Computed values

Formula  Case  Theory  Remark  Result
Ru thermal ALD on Ru(10$\bar{1}$5) with Ru(Me-amd)2(CO)$_{2}$ as the precursor and Si$_{2}$H$_{6}$ as the co-reactant  doses: 10 Pa for 2 s then 100 Pa for 10 s, with 5 s purges, Me-amd: N,N'-dimethylacetamidinate  a mean-field microkinetic model on optB88-vdW//rev-vdW-DF2 (worse than guessing on published processes)  this model missed its lab check; every site acts as a step edge in the model; the precursor already loosens a ligand as it lands; the model has no sink for the precursor's carbon, so any that stays limits growth; saturation is unsure, as dense layers rebuild the surface; no growth of Ru, with solid Ru2Si3 favoured; that may be false, as this functional puts deposition too far uphill; not yet steady  net areal density of Ru atoms added per cycle at 300 °C 0.037 atoms/nm²; net areal density of Ru atoms added per cycle at 400 °C 0.082 atoms/nm²
the reaction NbCl5* → NbCl4* + Cl* on Si-terminated NbSi2(10-12) precovered with 16.9 Nb per nm²  1.53 nm² cell  optB88-vdW//rev-vdW-DF2  the same calculation in rev-vdW-DF2 missed its lab check on clean surfaces' barriers; the surface itself rearranges; counts from the reactant's rearranged layer; the top may be too high, as its layer is in a higher form than the reactant's; the layer is metastable; only an estimate, as no saddle converged  E$_{TS}$ − E(gas-phase reactant) -6.64 eV